Calculated properties

## monoclinic Hg₂SiGeSe₂ in Pc
LDA results
remark: doubtful: it includes the strain energy of another functional's geometry
energy of mixing from HgGeSe and HgSiSe in the Pmn21 structure: -2.325 meV/atom